{"compound": "Si/Si0.03125Ge0.96875 on Ge(001)", "method": "HSE06 with spin–orbit coupling", "CBO (Si0.03125Ge0.96875 − Si) [eV]": 0.767, "VBO (Si − Si0.03125Ge0.96875) [eV]": -0.503, "calculated band gap Eg of Si [eV]": 0.469, "calculated band gap Eg of Si0.03125Ge0.96875 [eV]": 0.733}
{"compound": "I41/amd Sn(100) on P42/mnm IrO2(100)", "method": "r²SCAN+rVV10", "work per unit area to separate the interface into two free surfaces [J m-2]": 2.22, "shortest interfacial contact distance [Å]": 2.07, "CPD [eV]": -2.04}
{"compound": "tetragonal MgAs4 (100) on a tetragonal copper indium sulfide (110) substrate", "method": "r²SCAN+rVV10 with HSE06 band edges", "VBO (MgAs4 − CuInS2) [eV]": 0.507, "CBO (MgAs4 − CuInS2) [eV]": 0.722}
{"compound": "Pnma GdScO3(100) on Pm-3m RbCaF3(110)", "method": "r²SCAN+rVV10", "work per unit area to separate the interface into two free surfaces [J m-2]": 1.39, "shortest interfacial contact distance [Å]": 2.05, "interface dipole (ID) [eV]": 0.782}